Calculated properties

We ran r²SCAN on Sc4FeAg3 (#123) and found that its imaginary part of the interband dielectric function at 0.5 eV is 64, its imaginary part of the interband dielectric function at 0.75 eV is 24, its imaginary part of the interband dielectric function at 1 eV is 15, its imaginary part of the interband dielectric function at 1.25 eV is 13, its imaginary part of the interband dielectric function at 1.5 eV is 9.5 and its imaginary part of the interband dielectric function at 2 eV is 8.4.

We ran r²SCAN on Ni14AlGe (P4/mmm) and found that its product of resistivity and electron mean free path along the least favourable axis is 11.7 ×10⁻¹⁶ Ω m² and its spin polarisation of the current is 46 %.